DFT results

At the a photovoltaic cell's simulation (drift-diffusion, with HSE06's gap and AMSET on r2SCAN's bands) level, In2SbP (I-42d) shows a cell efficiency in sunlight of 4.5 %, a fill factor in sunlight of 52 %, a short-circuit current per watt in sunlight of 445 mA/W and an open-circuit voltage in sunlight of 0.19 V.
At the a photovoltaic cell's simulation (drift-diffusion, with HSE06's gap and AMSET on r2SCAN's bands) level, Ag2ZnGeTe4 (I-4) shows a cell efficiency in sunlight of 5.48 %, a fill factor in sunlight of 56 %, a short-circuit current per watt in sunlight of 418 mA/W and an open-circuit voltage in sunlight of 0.24 V.
According to a photovoltaic cell's simulation (drift-diffusion, with HSE06's gap and AMSET on r2SCAN+U's bands), rutile TiO2 (P42/mnm) (light: sun, lifetime: 1, gap: HSE06, bands: semilocal) has a cell efficiency in sunlight of 0.411 %, an open-circuit voltage in sunlight of 2.28 V, a short-circuit current per watt in sunlight of 3 mA/W and a fill factor in sunlight of 65 %.
According to a photovoltaic cell's simulation (drift-diffusion, with HSE06's gap and AMSET on r2SCAN's bands), ZnLaPO (P4/nmm, No. 129) has a cell efficiency in sunlight of 3.7 %, a fill factor in sunlight of 68 %, a short-circuit current per watt in sunlight of 82 mA/W and an open-circuit voltage in sunlight of 0.67 V.